r2SCAN meta-GGA predicts that the gallium vanadium oxide Ga3VO7 (R3m) has a bulk modulus B_0 of 153 GPa. r2SCAN meta-GGA gives intermetallic Mg5Pd4Zn4 (I4/m) a bulk modulus B_0 of 86 GPa. r2SCAN meta-GGA predicts that Ba3Yb2O5Te (P4/mmm) has a bulk modulus B_0 of 73 GPa. r2SCAN meta-GGA predicts that intermetallic CaPd4Zn8 (I4/mmm) has a bulk modulus B_0 of 109 GPa. r²SCAN+rVV10 predicts that C14H26CdN2O12 (P-1) has a bulk modulus B_0 of 18 GPa. r2SCAN meta-GGA predicts that La2RhAu3Ga4 (P-4m2) has a bulk modulus B_0 of 106 GPa. r2SCAN meta-GGA gives the lithium silver fluoride LiAgF4 (C2/c) a bulk modulus B_0 of 41 GPa. r2SCAN meta-GGA gives Pd4SnSe8 (F-43m) a bulk modulus B_0 of 46 GPa. r2SCAN meta-GGA gives intermetallic Rh3IrPt12 (P4/mmm) a bulk modulus B_0 of 258 GPa. r2SCAN meta-GGA gives the lanthanum copper gallium silicide LaCu2GaSi (I4mm) a bulk modulus B_0 of 103 GPa. r2SCAN meta-GGA gives the yttrium scandium oxide Y3ScO6 (Cmc21) a bulk modulus B_0 of 148 GPa. r2SCAN meta-GGA gives CaCu3Ga2Nb2O12 (Pn-3) a bulk modulus B_0 of 217 GPa. r²SCAN+rVV10 predicts that BaHI (P4/nmm) has a bulk modulus B_0 of 30 GPa. r2SCAN meta-GGA predicts that K3NS2O6·H2O (P-1) has a bulk modulus B_0 of 28 GPa. r²SCAN+rVV10 predicts that the barium gallium nitride BaGaN (Pmma) has a bulk modulus B_0 of 43 GPa. r2SCAN meta-GGA predicts that the scandium rhodium germanide Sc2Rh5Ge (Pbam) has a bulk modulus B_0 of 194 GPa.